DFT results

Crystal, Space group, Case, Method, Remark, Result
Ge1 Mg1 O2, Pnma, -, DFT-LDA, doubtful: it includes the strain energy of another functional's geometry, heat of formation -2.15 eV per atom
O5 Ta1 V1, P2₁/m, (010)-plane biaxial strain: -3%, DFT (r2SCAN), -, maximum distance from Ta to its first-shell neighbors 2.176 Å; perpendicular strain ε_⊥ along the (010) normal 2.300 %